DFT results

Within HSE06, cubic ReO$_3$ (at 3 GPa) (remark: without LO-TO splitting) is found to have a maximum zone-center phonon frequency (no LO-TO splitting) of 741 cm^-1.

Within PBEsol, Al$_2$B$_2$P$_3$As [P3m1, trigonal] (+4.5% shear, axes [0001] and [11-20]) (remark: without LO-TO splitting) is found to have a maximum zone-center phonon frequency (no LO-TO splitting) of 710 cm^-1.

Within Stillinger-Weber (force field), Hg4SSeTe2 [I-42m] (uniaxial strain ∥ [110]: +2.4%, transverse dimensions constant) (remark: without LO-TO splitting) is found to have a maximum zone-center phonon frequency (no LO-TO splitting) of 318 cm^-1.

Within HSE06, Heusler ZrPd2Al [Fm-3m] (+3% biaxial strain in the (001) plane, other dimensions held) (remark: without LO-TO splitting) is found to have a maximum zone-center phonon frequency (no LO-TO splitting) of 223 cm^-1.

Within AM05, FrRbAg2Te2 [P-3m1] (remark: without LO-TO splitting) is found to have a maximum zone-center phonon frequency (no LO-TO splitting) of 133 cm^-1.

B2NiPt [I-4m2] (pressurized to 4.5 GPa) was studied in r2SCAN (remark: without LO-TO splitting), where its maximum zone-center phonon frequency (no LO-TO splitting) equals 983 cm^-1.

PdY [Cmcm, orthorhombic] was studied in PBEsol (remark: without LO-TO splitting), where its maximum zone-center phonon frequency (no LO-TO splitting) equals 172 cm^-1.

TiZrTe$_4$Br$_4$ [C2, monoclinic] was studied in rVV10 (remark: without LO-TO splitting), where its maximum zone-center phonon frequency (no LO-TO splitting) equals 234 cm^-1.

A15 W (-2.4% biaxial strain parallel to (110)) was studied in EAM (force field) (remark: without LO-TO splitting), where its maximum zone-center phonon frequency (no LO-TO splitting) equals 267 cm^-1.

Within r2SCAN, AlLaF$_6$ [R-3, rhombohedral] (remark: without LO-TO splitting) is found to have a maximum zone-center phonon frequency (no LO-TO splitting) of 633 cm^-1.

MoTi$_5$ [P-1, triclinic] was studied in SevenNet-l3i5 (machine-learned potential) (remark: without LO-TO splitting), where its maximum zone-center phonon frequency (no LO-TO splitting) equals 205 cm^-1.

In$_3$As$_2$ [P-3m1, trigonal] was studied in PBEsol (remark: without LO-TO splitting), where its maximum zone-center phonon frequency (no LO-TO splitting) equals 149 cm^-1.

InSbO4 [Cmcm] was studied in r2SCAN (remark: without LO-TO splitting), where its maximum zone-center phonon frequency (no LO-TO splitting) equals 794 cm^-1.

Within r²SCAN+D3(BJ)-ATM, NbTa$_2$K$_3$O$_9$ [P-3m1, trigonal] (remark: without LO-TO splitting) is found to have a maximum zone-center phonon frequency (no LO-TO splitting) of 911 cm^-1.

Within PBEsol, α-SnS [Pnma, orthorhombic] (under biaxial strain of +2.4% in the (010) plane, other dimensions fixed) (remark: doubtful: it relaxed to a cell whose proportions differ from the given one's by over 8%; without LO-TO splitting) is found to have a maximum zone-center phonon frequency (no LO-TO splitting) of 272 cm^-1.

Within PBEsol, CdHgSTe [Pmm2] (remark: without LO-TO splitting) is found to have a maximum zone-center phonon frequency (no LO-TO splitting) of 259 cm^-1.

Within r2SCAN, palmierite-type V$_2$Sr$_3$O$_8$ (under biaxial strain of +3% in the (10-10) plane, other dimensions fixed) (remark: without LO-TO splitting) is found to have a maximum zone-center phonon frequency (no LO-TO splitting) of 868 cm^-1.

SnTi$_2$ [P6$_3$/mmc, hexagonal] (at 8 GPa) was studied in r2SCAN (remark: without LO-TO splitting), where its maximum zone-center phonon frequency (no LO-TO splitting) equals 312 cm^-1.

Within MACE-MPA-0+D3(BJ) (machine-learned potential), Ca3Sb2S4Te2 [R-3m] (+1.5% biaxial strain in the (0001) plane, other dimensions held) (remark: without LO-TO splitting) is found to have a maximum zone-center phonon frequency (no LO-TO splitting) of 292 cm^-1.

Within PBEsol, NiB4 [R-3m] (+1% biaxial strain in the (0001) plane) (remark: without LO-TO splitting) is found to have a maximum zone-center phonon frequency (no LO-TO splitting) of 951 cm^-1.

Within PBEsol, Hg$_2$Cd$_5$S$_6$Se [Imm2, orthorhombic] (+2% uniaxial deformation along [100]) (remark: without LO-TO splitting) is found to have a maximum zone-center phonon frequency (no LO-TO splitting) of 277 cm^-1.

BaCu2B2 [I4/mmm] was studied in MACE-MPA-0 (machine-learned potential) (remark: without LO-TO splitting), where its maximum zone-center phonon frequency (no LO-TO splitting) equals 371 cm^-1.

PtFrF$_6$ [R-3m, rhombohedral] (under biaxial strain of +2% in the (0001) plane, other dimensions fixed) was studied in PBEsol (remark: without LO-TO splitting), where its maximum zone-center phonon frequency (no LO-TO splitting) equals 623 cm^-1.

Within SevenNet-0 (machine-learned potential), Mn$_2$Ge [P6$_3$/mmc, hexagonal] (-1% biaxial strain parallel to (0001)) (remark: without LO-TO splitting) is found to have a maximum zone-center phonon frequency (no LO-TO splitting) of 240 cm^-1.

SnHg2TeSSe [P21] was studied in r2SCAN (remark: without LO-TO splitting), where its maximum zone-center phonon frequency (no LO-TO splitting) equals 286 cm^-1.

Within r2SCAN, ZnAu$_3$Y$_4$ [P4/mmm, tetragonal] (remark: without LO-TO splitting) is found to have a maximum zone-center phonon frequency (no LO-TO splitting) of 179 cm^-1.

Ga$_4$InAs$_4$P [Imm2, orthorhombic] was studied in PET-MAD-S 1.6 (machine-learned potential) (remark: without LO-TO splitting), where its maximum zone-center phonon frequency (no LO-TO splitting) equals 345 cm^-1.

Within r2SCAN, Tl$_2$Li$_2$STe$_3$ [C2, monoclinic] (-0.5% biaxial strain parallel to (001)) (remark: without LO-TO splitting) is found to have a maximum zone-center phonon frequency (no LO-TO splitting) of 376 cm^-1.

ZnHg$_3$Te$_4$ [Amm2, orthorhombic] (at 2 GPa) was studied in PET-OMat-S (machine-learned potential) (remark: without LO-TO splitting), where its maximum zone-center phonon frequency (no LO-TO splitting) equals 165 cm^-1.

ZnCd$_6$S$_7$ [R3m, rhombohedral] was studied in HSE06 (remark: without LO-TO splitting), where its maximum zone-center phonon frequency (no LO-TO splitting) equals 325 cm^-1.

Within r2SCAN, V$_3$HfP$_2$ [I4mm, tetragonal] (remark: without LO-TO splitting) is found to have a maximum zone-center phonon frequency (no LO-TO splitting) of 425 cm^-1.

TiZr$_2$HfO$_8$ [I-42m, tetragonal] (+1% biaxial strain parallel to (001)) was studied in r2SCAN (remark: without LO-TO splitting), where its maximum zone-center phonon frequency (no LO-TO splitting) equals 738 cm^-1.